* bare Ru(0001), C atom (bonded to H and 2 C, and to Ru of the surface; one of 2 alike) of intact adsorbed thiophene, coverage 0.99 per nm²: PBEsol ΔSCF on r2SCAN+rVV10 geometries (remark: not checked against measurements; at best metastable, as a reacted form is lower) core-level C 1s binding-energy shift (relative to C bonded to H and 2 C in gaseous thiophene, after adding the adsorbate-free surface's work function) -0.84 eV
* SiH2Cl(ads) → SiHCl(ads) + H(ads) on Si-terminated PtSi(011) (axes b < a < c): RPBE//rev-vdW-DF2 activation barrier relative to the adsorbed reactant 0.69 eV
* amorphous In-Ga-Zn oxide (In:Ga:Zn = 2:1:2), O atom (bonded to 1 In and 3 Zn; 3.66 Å from the defect) at an O vacancy holding one H (charge +1; as H on metal; the missing O was bonded to 2 In and 2 Zn; nearest metals In at 2.1 Å, In at 2.3 Å, Zn at 2.5 Å, Zn at 3.1 Å and In at 3.7 Å): LAK on r2SCAN geometries (remark: such values missed their lab check; a learned potential made the glass; the sign means little, as η is near 1) C_Q (e²qQ/h) of ¹⁷O 2.10 MHz
* SrTiO3 perovskite, (001) film at -1% biaxial strain, space group I4cm, pseudocubic axes a ≤ b: DFT-LDA (remark: not checked against measurements; functionals disagree on how polar it is; the cell is polar, so this may be a frozen ferroelectric's response; omits the quantum motion that keeps real SrTiO3 non-polar) ionic polarisation (point-charge model, formal valences) 3.9 μC cm⁻²
* the gas-phase dissociative electron attachment e⁻ + MnBr(CO)5 → Mn(CO)5⁻ + Br: B2GP-PLYP-D3(BJ)//ωB97X-D3(BJ) (remark: not checked against measurements; the double hybrid and the other functionals disagree) 0 K thermochemical limit for the reaction -1.55 eV
* wurtzite-type GaN, (0001) film at -2% biaxial strain: r2SCAN+rVV10 (remark: this method missed its lab check) high-frequency dielectric constant perpendicular to the c axis 5.23, ε∞ parallel to c 5.56
* a single Si adatom on bare cubic TaN(100), distorted: r2SCAN+rVV10 (remark: not checked against measurements; the adatom is metastable, as it's lower once it enters or rearranges the surface; the slab's magnetism may be an artefact; a soft, vacancy-free slab, unlike the real crystal) energy of adsorption from the free atom (negative for stable adsorption) -4.640 eV
* TiI3* dissociation to TiI2* and I* on C54-phase TiSi2(131) with mixed Si/Ti termination (indexed with a < b < c): harmonic transition-state theory on optB88-vdW//rev-vdW-DF2 (remark: the same calculation in rev-vdW-DF2 missed its lab check on barriers) log10(kf/s⁻¹) at 200 °C 11.1, log10(kf/s⁻¹) at 300 °C 11.3, log10(kf/s⁻¹) at 400 °C 11.5, log10(k_rev/s⁻¹) at 300 °C, per site at unit coverages 8.3